Ni₄Ca₂B₄ON (space group Cmmm, No. 65) | PBEsol+DMFT | largest long-lived d-shell local moment in the paramagnetic state: 0.039 μB | maximum short-time (τ = 0) d-shell moment: 1.043 μB | m*/m_band: 1.156
SrCu2F6 (space group P-31m), on the lattice of SrNi2F6 | PBEsol+DMFT | largest long-lived d-shell local moment in the paramagnetic state: 0.960 μB | maximum short-time (τ = 0) d-shell moment: 0.981 μB